Task: estimate the DFT (r2SCAN) result for PrCo3P2 [Pmmn].
Answer: avg. Bader vol. (Pr) 17.5 Å³, avg. Bader vol. (Co) 11.5 Å³ and avg. Bader vol. (P) 15.6 Å³

Task: estimate the DFT (r2SCAN) result for Eu2O2(CN2) [P-3m1].
Answer: avg. Bader vol. (Eu) 15.7 Å³, avg. Bader vol. (C) 7.9 Å³, avg. Bader vol. (O) 13.9 Å³ and avg. Bader vol. (N) 18.1 Å³

Task: estimate the DFT (r2SCAN) result for HoRhGe$_{2}$ (holmium rhodium germanide) [Immm].
Answer: avg. Bader vol. (Ho) 16.2 Å³, avg. Bader vol. (Rh) 19.9 Å³ and avg. Bader vol. (Ge) 19.1 Å³

Task: estimate the DFT (r2SCAN) result for the Ta-Au compound Ta$_{3}$Au [P4/mmm].
Answer: avg. Bader vol. (Ta) 16.4 Å³ and avg. Bader vol. (Au) 21.6 Å³

Q: What does DFT (r2SCAN) give for the Ni-Ru-Ga compound NiRu$_{3}$Ga$_{4}$ [Pmmm]?
A: The avg. Bader vol. (Ni) is 12.3 Å³, the avg. Bader vol. (Ru) is 16.2 Å³ and the avg. Bader vol. (Ga) is 11.0 Å³.

Q: What does r2SCAN+U give for CaCu$_{3}$Co$_{4}$O$_{12}$ (calcium copper cobalt oxide) [Im$\bar{3}$]?
A: The avg. Bader vol. (Ca) is 10.2 Å³, the avg. Bader vol. (Cu) is 8.2 Å³, the avg. Bader vol. (Co) is 6.9 Å³ and the avg. Bader vol. (O) is 9.6 Å³.

Task: estimate the DFT (r2SCAN) result for Mg2Pd9Ag [P4/mmm].
Answer: avg. Bader vol. (Mg) 5.3 Å³, avg. Bader vol. (Pd) 17.5 Å³ and avg. Bader vol. (Ag) 14.9 Å³

Q: What does DFT (r2SCAN) give for the Y-Nb-Ru compound Y$_{3}$NbRu$_{4}$ [P4/mmm]?
A: The avg. Bader vol. (Y) is 14.1 Å³, the avg. Bader vol. (Nb) is 13.9 Å³ and the avg. Bader vol. (Ru) is 23.0 Å³.

Task: estimate the DFT (r2SCAN) result for the Nb-Ni-Ru-Pt compound NbNiRuPt [Pmmm].
Answer: avg. Bader vol. (Nb) 11.9 Å³, avg. Bader vol. (Ni) 11.3 Å³, avg. Bader vol. (Ru) 15.3 Å³ and avg. Bader vol. (Pt) 17.9 Å³

Task: estimate the DFT (r2SCAN) result for Y5Ga2As [I4/mcm].
Answer: avg. Bader vol. (Y) 19.2 Å³, avg. Bader vol. (Ga) 32.8 Å³ and avg. Bader vol. (As) 36.9 Å³

Q: What does DFT (r2SCAN) give for CaAu3Ga4 [P4/mmm]?
A: The avg. Bader vol. (Ca) is 14.7 Å³, the avg. Bader vol. (Au) is 26.7 Å³ and the avg. Bader vol. (Ga) is 16.1 Å³.

Q: What does DFT (r2SCAN) give for the Zr-Co-Bi compound Zr$_{5}$CoBi$_{3}$ [P6$_{3}$/mcm]?
A: The avg. Bader vol. (Zr) is 17.0 Å³, the avg. Bader vol. (Co) is 19.2 Å³ and the avg. Bader vol. (Bi) is 31.1 Å³.

Task: estimate the DFT (r2SCAN) result for the Co-Ni-Rh compound Co$_{2}$Ni$_{5}$Rh$_{4}$ [C2/m].
Answer: avg. Bader vol. (Co) 10.6 Å³, avg. Bader vol. (Ni) 10.7 Å³ and avg. Bader vol. (Rh) 14.3 Å³

Task: estimate the r2SCAN+U result for Ca$_{5}$Y$_{7}$Al$_{16}$Cr$_{2}$Si$_{2}$O$_{48}$ [P1].
Answer: avg. Bader vol. (Ca) 11.0 Å³, avg. Bader vol. (Y) 11.8 Å³, avg. Bader vol. (Al) 3.4 Å³, avg. Bader vol. (Cr) 6.5 Å³, avg. Bader vol. (Si) 2.9 Å³ and avg. Bader vol. (O) 13.7 Å³

Task: estimate the DFT (r2SCAN) result for the Co-Pt-Cu compound CoPtCu [P4/nmm].
Answer: avg. Bader vol. (Co) 10.6 Å³, avg. Bader vol. (Pt) 16.5 Å³ and avg. Bader vol. (Cu) 10.9 Å³

Q: What does DFT (r2SCAN) give for the Ca-Pd-Sn compound CaPd$_{2}$Sn [R$\bar{3}$m]?
A: The avg. Bader vol. (Ca) is 13.9 Å³, the avg. Bader vol. (Pd) is 23.6 Å³ and the avg. Bader vol. (Sn) is 24.0 Å³.

Q: What does DFT (r2SCAN) give for KSbClF$_{3}$ [Pbca]?
A: The avg. Bader vol. (K) is 20.4 Å³, the avg. Bader vol. (Sb) is 19.7 Å³, the avg. Bader vol. (Cl) is 31.6 Å³ and the avg. Bader vol. (F) is 15.5 Å³.

Q: What does r2SCAN+U give for Ca$_{3}$Cu$_{3}$(PO$_{4}$)$_{4}$ [P2$_{1}$/c]?
A: The avg. Bader vol. (Ca) is 12.2 Å³, the avg. Bader vol. (Cu) is 9.9 Å³, the avg. Bader vol. (P) is 2.8 Å³ and the avg. Bader vol. (O) is 15.0 Å³.

Q: What does r2SCAN+U give for LiCeF4 [I41/a]?
A: The avg. Bader vol. (Li) is 3.1 Å³, the avg. Bader vol. (Ce) is 16.8 Å³ and the avg. Bader vol. (F) is 15.2 Å³.

Q: What does DFT (r2SCAN) give for KTl(SeH)$_{2}$ [I4/m]?
A: The avg. Bader vol. (K) is 21.9 Å³, the avg. Bader vol. (Tl) is 32.8 Å³, the avg. Bader vol. (H) is 7.3 Å³ and the avg. Bader vol. (Se) is 35.3 Å³.

Q: What does DFT (r2SCAN) give for the Y-Mg-Ni compound YMgNi$_{2}$ [Amm2]?
A: The avg. Bader vol. (Y) is 16.1 Å³, the avg. Bader vol. (Mg) is 7.2 Å³ and the avg. Bader vol. (Ni) is 23.9 Å³.

Q: What does DFT (r2SCAN) give for the Nb-V-Fe compound NbVFe$_{2}$ [P4/mmm]?
A: The avg. Bader vol. (Nb) is 15.0 Å³, the avg. Bader vol. (V) is 10.7 Å³ and the avg. Bader vol. (Fe) is 14.5 Å³.

Q: What does DFT (r2SCAN) give for the Sc-Ru-Ga compound ScRuGa [P$\bar{6}$2m]?
A: The avg. Bader vol. (Sc) is 10.4 Å³, the avg. Bader vol. (Ru) is 21.6 Å³ and the avg. Bader vol. (Ga) is 16.6 Å³.

Q: What does DFT (r2SCAN) give for NbMnAs (niobium manganese arsenide) [Pnma]?
A: The avg. Bader vol. (Nb) is 14.9 Å³, the avg. Bader vol. (Mn) is 11.8 Å³ and the avg. Bader vol. (As) is 18.4 Å³.